r2SCAN+rVV10 run on AlScSe5Zr (P3m1, no. 156) finished: density = 4.63 g/cm³, energy above competing phases = 26 meV/atom, cohesive energy = 4.93 eV/atom
DFT-r2SCAN run on PtSc (Cmcm, no. 63) finished: density = 10.72 g/cm³, cohesive energy = 6.14 eV/atom, states at Fermi level = 0.714 per eV per atom
DFT-r2SCAN run on Hf3N6W (Ia-3, no. 206), nonmagnetic calculation finished: density = 10.94 g/cm³, cohesive energy = 7.02 eV/atom
r2SCAN+U run on CdMnO3 (R-3c, no. 167) finished: density = 6.96 g/cm³, energy above competing phases = 96 meV/atom